{"formula": "aqueous-phase [Sn(C₂H₄O₂)(OH)(H₂O)₂]+", "case": "distorted seesaw, singlet, ligand bound by 1 carboxyl O, protonated at carboxyl O; ligand, in any protonation state: acetate", "xc": "ωB97M-V/SMD//B3LYP-D4 with no outer waters", "Sn charge in Knizia's intrinsic atomic orbital scheme [e]": 1.19, "intrinsic atomic orbital charge on the acetate ligand [e]": -0.01, "net IAO charge on coordinated hydroxide [e]": -0.48, "IAO group charge averaged over the water ligands [e]": 0.15, "most positive H atomic charge (IAO) [e]": 0.436}
{"formula": "aqueous oxidation of the Si-As bond of Si(OH)3-AsH2 (a cluster model of arsenic-doped silicon) by HO2⁻", "case": "stepwise oxidation mechanism, 3 additional explicit waters, etchant concentration 1 mol/L", "xc": "r2SCAN-D4/SMD//B3LYP-D4", "remark": "this method missed its lab check", "Gibbs energy change ΔG for forming the prereaction complex from the separated reactants at 25 °C [kJ mol⁻¹]": -21.9, "free energy of the Si–O bond-forming transition state TS1 relative to the isolated reactants at 25 °C [kJ mol⁻¹]": 15.0, "G_rel of the intermediate (adduct, 25 °C, separated reactants as reference) [kJ mol⁻¹]": -0.2, "free energy of the second transition state (formation of the As-O bond, cleavage of the Si-As and O-O bonds and hydrogen transfer) with respect to the isolated reactants at 25 °C [kJ mol⁻¹]": -12.2, "Gibbs free energy of the product complex relative to the separated reactants at 25 °C [kJ mol⁻¹]": -393.4}
{"formula": "the reaction cyclo[C(CHCH)CHCHCHCH]* + O* → cyclo[C(CHCH)CCHCHCH]* + OH* on Ir(211)", "xc": "RPBE//rev-vdW-DF2", "activation energy E_a (reference: reactants adsorbed separately) [eV]": 2.07}
{"formula": "second intermediate in the aqueous cleavage of the Ge-O bond of Ge(OH)3-OSiH3 (a cluster model of SiGe's oxide) by HF with H3O⁺", "case": "3 further explicit waters, etchant at 1 mol/L, its parts already together, associative path; at this point: adduct", "xc": "ωB97M-V/SMD//B3LYP-D4", "Wiberg index of the scissile Ge–O bond to the leaving group": 0.40, "partial charge on the central Ge from IAO population analysis [e]": 1.79, "intrinsic atomic orbital (IAO) charge of the departing oxygen [e]": -0.84, "Wiberg bond order (WBO) of the new germanium–fluorine bond": 0.50}
{"formula": "the reaction Zn(C2H5)2F* + MoOF3* → MoO(C2H5)F3* + Zn(C2H5)F* on Mo(110)", "xc": "harmonic transition-state theory on optB88-vdW//rev-vdW-DF2", "remark": "the same calculation in rev-vdW-DF2 missed its lab check on barriers; the barrier may be far too high, as the path may not begin at the reactant's lowest pose; only an estimate, as no saddle converged", "log10 of the backward rate constant in site⁻¹ s⁻¹ at 300 °C and unit coverages": 3.4}
{"formula": "aqueous Zr(OH)₃-OZr(OH)₃ + HF reaction (Zr–O cleavage, ZrO₂ cluster model)", "case": "3 added explicit waters, c(etchant) = 1 mol/L, via initial addition of the new group to the metal", "xc": "B3LYP-D4/C-PCM", "remark": "this method missed its lab check; the metal has fewer neighbors than in many solids, so may react far more easily than its film; the metal may hold too few waters; ωB97M-V's barriers on metals are below measured ones; forms with a further bridge, which can be much lower, were left out", "increase in Gibbs energy at 25 °C across the pair of points setting the barrier in ωB97M-V [kJ mol⁻¹]": 49.9}
{"formula": "amorphous HfO₂ surface bearing 6.7 OH groups per nm²", "case": "reaction Hf(NMe2)4 → HfC8H24N4(H)* (in which the surface's O-H bond parts, with what it took from the surface in brackets; Hf(NMe2)4 = tetrakis(dimethylamido)hafnium) at a full inhibitor layer of aniline (bound by aniline + OH* → C6H6N* + H2O; 4.2 per nm²), 1.19 nm² supercell, gas pressure 10 Pa", "xc": "transition-state theory on rev-vdW-DF2//r2SCAN+rVV10", "remark": "not checked against measurements; a product has no bond to the surface, and might desorb; one patch of a glass that a learned potential made; with estimated vibrations", "log10 of the rate constant of the reverse reaction in s⁻¹ at 250 °C": 3.1}
{"formula": "amorphous Al₂O₃ surface bearing 7.2 OH groups per nm²", "case": "MoO2Cl2 adsorbed on a full inhibitor layer of chlorotrimethylsilane (bound by SiMe3Cl + H* → SiC3H9* + HCl; 2.7 per nm²), less one molecule per cell,, 1.11 nm² supercell, gas pressure 10 Pa", "xc": "transition-state theory on optB88-vdW//r2SCAN+rVV10", "remark": "not checked against measurements; one patch of a glass that a learned potential made; the slab has a lower form; with estimated vibrations", "log10 θ_eq of the intact molecule at 400 °C, neglecting reactions": -5.1}
{"formula": "a-Zr₂Al₂O₇", "case": "reaction Zr-O + HF → Zr-F + H-O of one molecule with one Zr-O bond, lowest among the bonds of this kind examined", "xc": "r2SCAN on r2SCAN+rVV10 geometries", "remark": "the same calculation in r2SCAN+rVV10 missed its lab check on reaction energies; a learned potential made the glass; the search is unsure in glasses with a metal", "net reaction energy E_rxn (reference: molecule in vacuum and empty glass matrix, negative values favorable) [eV]": -1.32}
{"formula": "AlI3 adsorbed on Cu(111)", "xc": "rev-vdW-DF2", "remark": "this method missed its lab check", "binding energy to the surface (negative if bound) [eV]": -2.37, "reaction energy of formation from solid aluminum, gaseous HI and gaseous H₂ [eV]": -5.08}
{"formula": "a shorted capacitor of tetragonal (P4mm) PbTiO3 (001) between RuO2-ended SrRuO3(001) electrodes", "case": "21 cation planes thick, ending in PbO, cubic perovskite SrRuO3 strained to fit the film, abrupt single-domain model", "xc": "TASK on r2SCAN+rVV10 geometries", "remark": "not checked against measurements; carriers spilled into the film in r2SCAN+rVV10, so barriers and fields reflect a pinned band edge, not the interface", "electric field across the film thickness (negative when opposing the polarisation) [MV/cm]": -3.9}
{"formula": "gas-phase dissociative electron attachment e⁻ + HfMeCl2 → HfCl2⁻ + CH3", "xc": "ωB97M-V//ωB97X-D3(BJ)", "remark": "not checked against measurements", "thermochemical onset at 0 K [eV]": 1.78}
{"formula": "gas-phase dissociative electron attachment e⁻ + tBuNHNH2 → (CH3)3CNNH2⁻ + H", "case": "parent molecule: tert-butylhydrazine", "xc": "r2SCAN-D4//ωB97X-D3(BJ)", "remark": "not checked against measurements", "thermochemical onset at 0 K [eV]": 3.23}
{"formula": "an isolated pair of neutral Kr and Nb atoms", "case": "lowest electronic state found, relative to the separate atoms", "xc": "scalar-relativistic Hartree-Fock", "remark": "not checked against measurements", "interaction energy at a separation of 2.2 Å [eV]": 2.566, "interaction energy at a separation of 2.4 Å [eV]": 1.256, "interaction energy at a separation of 2.6 Å [eV]": 0.646, "interaction energy at a separation of 2.8 Å [eV]": 0.365}
{"formula": "TiSi₂", "sg": "Fddd", "case": "randomly distributed Ti vacancies, 2.9 defects per 100 lattice sites, i.e. 9% of the Ti sublattice", "xc": "r2SCAN on PBEsol geometries", "density of states at the Fermi level [states/(eV atom)]": 0.35}
{"formula": "BHN(C(CH₃)(NCH₃))(CH₃) adsorbed at the (111) facet of Rh", "xc": "RPBE//rev-vdW-DF2", "remark": "the same calculation in rev-vdW-DF2 missed its lab check; some starts fell apart, so it may be short-lived", "ΔE_f [BH₃(g)/NH₃(g)/CH₄(g)/H₂(g) reference] [eV]": 3.55}
{"formula": "molybdenite (MoS₂)", "sg": "P6₃/mmc", "case": "Al_{Mo} defect", "xc": "r2SCAN+rVV10 with HSE06 band edges", "remark": "a charge may not be stable; a lower state may be missing; this method missed its lab check", "lowest stable charge state q [e]": -3}
{"formula": "ilmenite modification of LaScO₃", "case": "fully optimized at 0 GPa, R3̄ space group", "xc": "r2SCAN+rVV10", "remark": "not checked against measurements; the ilmenite-type cell's phonons weren't tested", "smallest unit-cell parameter [Å]": 5.678, "median of the lattice constants a, b and c [Å]": 5.678, "max(a, b, c) [Å]": 15.273, "cell volume per formula unit [Å³]": 71.07, "maximum atomic offset with respect to the ideal structure [Å]": 0.14}
{"formula": "gaseous Hf(NH2)(NMe2)3", "case": "name: amidotris(dimethylamido)hafnium", "xc": "B2GP-PLYP-D3(BJ)//ωB97X-D3(BJ)", "remark": "not checked against measurements", "ionisation energy (vertical) [eV]": 7.60, "adiabatic ionisation energy [eV]": 6.95}
{"formula": "HfN", "sg": "Fm3̄m", "case": "H bound to the N vacancy", "xc": "r2SCAN+rVV10 on rescaled r2SCAN geometries", "remark": "not checked against measurements", "log₁₀(N_vac/N_host) for a trapped H fraction of 0.5 at T = 100 °C": -24.9, "log₁₀(N_vac/N_host) for a trapped H fraction of 0.5 at T = 400 °C": -14.0, "log₁₀(N_vac/N_host) for a trapped H fraction of 0.5 at T = 800 °C": -9.0}
{"formula": "Ga-doped wurtzite AlN with Ga on 33.3% of cation sites", "case": "no applied stress, one SQS realization with cell contents Al₃₂Ga₁₆N₄₈", "xc": "HSE06 on r2SCAN+rVV10 geometries", "remark": "this method missed its lab check", "calculated band gap (counting any defect levels) [eV]": 4.8}
{"formula": "bixbyite In₂O₃", "sg": "Ia3̄", "case": "Fᵢ-Ge_{In} associate, charge 0, on the In site with 6 O at 2.18 Å, atom: O with 1 Ge at 1.94 Å and 3 In at 2.18 to 2.29 Å, 1.9 Å from the defect", "xc": "r2SCAN", "net Bader charge on O in the ground state [e]": -1.29, "O Bader charge variation ΔQ with respect to the perfect lattice [e]": 0.00}
{"formula": "InAs", "sg": "F4̄3m", "case": "Ga_In at the (111) intrinsic stacking fault, defect charge of 0", "xc": "r2SCAN (VASP)", "relaxation volume at a bulk-like site far from the fault plane [Å³]": -13.4}
{"formula": "CH₃CH₂CH₂C on Al/Ir-terminated IrAl(110)", "xc": "rev-vdW-DF2", "shortest adsorbate-to-substrate C–Ir bond distance [Å]": 1.98, "longest C–C bond in the adsorbed species [Å]": 1.54}
{"formula": "c-BN", "case": "V_{B}-O_{N} associate, charge -2, atom: O with 3 B at 1.52 Å, part of the defect", "xc": "HSE06 ΔSCF on r2SCAN geometries", "remark": "such values missed their lab check", "O 1s core-level binding energy shift relative to substitutional O on the N site in charge state +1 [eV]": -2.91}
{"formula": "InGaZnO4", "sg": "P2/m", "case": "interstitial F next to interstitial H, Ga and Zn ordered in rows, charge +1, spin 1/2, about C1 symmetry, nucleus: Ga with 4 O at 1.81 to 1.86 Å, 2.6 Å from the atom with the most spin", "xc": "HSE06", "remark": "a lower, rearranged state exists; the isotropic part lacks core polarization", "isotropic hyperfine parameter a(⁶⁹Ga) [MHz]": -48.4, "anisotropic part (A∥ − a_iso)/2 of the ⁶⁹Ga hyperfine interaction [MHz]": -0.84}
{"formula": "amorphous InGaZnO_x (In/Ga/Zn molar ratio 1/3/6)", "case": "Zn atom (bonded to 5 O; to 4 O without the defect; 2.51 Å from the defect) at interstitial H (charge +1; as a hydroxyl; nearest metals Zn at 2.4 Å, Zn at 2.5 Å, Zn at 2.6 Å, Zn at 2.8 Å and Zn at 2.9 Å)", "xc": "LAK on r2SCAN geometries", "remark": "such values missed their lab check; a learned potential made the glass; includes a lasting rearrangement of the glass", "⁶⁷Zn C_Q [MHz]": 21.8}
{"formula": "Ru(0001) with one hcp-bound O atom per four top-layer Ru atoms (2×2 periodicity)", "case": "Cl atom (bonded to Mo, and to Ru of the surface; one of 2 alike) of intact adsorbed MoCl5, surface coverage 0.99 nm⁻²", "xc": "RPBE ΔSCF on r2SCAN+rVV10 geometries", "remark": "not checked against measurements; at best metastable, as a reacted form is lower", "ΔBE(Cl 2p3/2) vs. Cl bonded to H in HCl(g) (adsorbate-free surface work function Φ added) [eV]": -4.16}
{"formula": "Mg₃TiNi₂", "sg": "Fd3̄m", "case": "after r2SCAN structural relaxation", "xc": "LAK", "ρ₀λ product (constant mean free path approximation) [×10⁻¹⁶ Ω m²]": 22.5}
{"formula": "gas-phase reaction AgCp → Ag + Cp", "xc": "a collision-limit estimate on ωB97M(2)//PBE0-D3(BJ)", "remark": "not checked against measurements", "log10 of an upper bound on the high-pressure rate constant in s⁻¹ at 200 °C": -0.6, "log10 of an upper bound on the high-pressure rate constant in s⁻¹ at 300 °C": 2.4, "log10 of an upper bound on the high-pressure rate constant in s⁻¹ at 400 °C": 4.4}
{"formula": "Si–Ge oxidation by H₂SO₅(aq) in SiGe modeled as the SiH₂(GeH₃)-GeH₃ cluster", "case": "concerted oxidation pathway, 3 extra explicit waters, 1 mol L⁻¹ pre-associated etchant", "xc": "ωB97M-V/SMD//B3LYP-D4", "remark": "this method missed its lab check", "Gibbs energy change ΔG for forming the prereaction complex from the separated reactants at 25 °C [kJ mol⁻¹]": 31.3, "Gibbs energy of the transition state relative to the separated reactants (Si-O forms, Ge-O forms, Si-Ge breaks, O-O breaks and 2 H transfers, 25 °C) [kJ/mol]": 136.8, "Gibbs free energy of the product complex relative to the separated reactants at 25 °C [kJ mol⁻¹]": -419.9}
{"formula": "Ga-doped layered hexagonal AlN (83.3% of cation sites, layers held flat)", "case": "no applied stress, one SQS realization with cell contents Ga₄₀Al₈N₄₈", "xc": "HSE06 on r2SCAN+rVV10 geometries", "remark": "not checked against measurements", "valence band top measured from that of the wurtzite phase, using anion alignment [eV]": 0.63, "conduction band minimum relative to that of the wurtzite phase, anion-aligned [eV]": 0.02}